Computed values

| Crystal | System | Theory | Remark | Result |
|---|---|---|---|---|
| c-silicon | O-N pair (O(i)–N(i)), charge +1, Cs symmetry, local vibrational mode: the 2nd highest of 6 | r2SCAN | - | ω_harm 817 cm^-1; vibrational wavenumber in the harmonic approximation using a cell with 64 sites and a single k point 820 cm^-1; harmonic wavenumber after ¹⁴N → ¹⁵N isotopic substitution at the defect N atom 798 cm^-1; harmonic vibrational frequency with ¹⁸O substituted for ¹⁶O at the defect O atom 816 cm^-1; wavenumber ν̃ in the harmonic approximation (Si-30 replacing one Si-28 atom 1.72 Å away from the defect's N) 812 cm^-1 |
| α-cristobalite SiO2(101) slab bearing 4.9 single silanols (≡Si-OH) per square nanometer of surface | band of the antisymmetric N-C stretch of CH3 bonded to N (mixed with the rock of CH3 bonded to N; the higher in wavenumber of 2 such; one mode per cell) at the reacting site before the step O-Hf(C5H5)(NMe2)2* → O-HfH(C5H5)(NMe2)* + MeN=CH2 (earlier: HfCp(NMe2)3 binds at O-H and loses NMe2 as HNMe2), 1.6 nm² cell | r2SCAN+rVV10 | such values missed their lab check in r2SCAN+rVV10 | harmonic vibrational wavenumber ν̃ 1177 cm^-1 |
| β-Si3N4(0001) (NH2: 6.0 nm⁻², NH: 6.0 nm⁻²) | band of the Mo-N stretch of NH2 bonded to Mo (one mode per cell) at the reacting site after the step N-MoF5* + NH3 → N-MoF4(NH2)* + HF (earlier: MoF6 binds at N-H and loses F as HF; one surface proton had also moved), 1.5 nm² cell | r2SCAN+rVV10 | such values missed their lab check in r2SCAN+rVV10; the product may have lower forms; less sure, as it couples to atoms that were held | harmonic vibrational wavenumber ν̃ 692 cm^-1; harmonic wavenumber after deuteration (H → D) 653 cm^-1 |